Computed values

formula, symmetry, system, functional, cubic forces at classical thermal displacements percent of harmonic, four phonon percent of heat carrying phonons scattering, tunnelling percent of conductivity
CaRh2B2, Fddd, at 600 K, r2SCAN, 21, 8, 5
Ba₂InAlTe₅, #36, 300 K, r²SCAN+rVV10, 22, 13, 23
La₂GeO₄(CO₃), #2, 600 K, r2SCAN, 19, 23, 38
GdPS, #62, 600 K, r2SCAN, 23, 8, 7
BaSi₆ON₈, #44, 300 K, r2SCAN, 11, 10, 2
SmAsO4, I41/amd, at 600 K, r2SCAN, 21, 11, 8
PrB₂O₄Cl, #2, 600 K, r2SCAN, 18, 20, 17
Tb3ONSe2, C2/m, at 600 K, r2SCAN, 22, 18, 10
Sr2Ca2Bi2O, I4/mmm, at 300 K, r²SCAN+rVV10, 16, 15, 4
Mg₃CdO₄, #47, 300 K, r2SCAN, 14, 11, 6
Pt₂Al₃, #164, 600 K, r2SCAN, 25, 10, 3
Na₄SnS₄, #114, 300 K, r2SCAN, 24, 13, 26
BaCrTeO₆, #5, 600 K, r2SCAN, 20, 11, 25
Ca₂NiN₂, #139, 300 K, r2SCAN, 19, 7, 1
Cs2Al2Sb2O7, P-3m1, at 300 K, r2SCAN, 18, 12, 7
Mg₂Pd₃O₈, #12, 600 K, r2SCAN, 20, 7, 3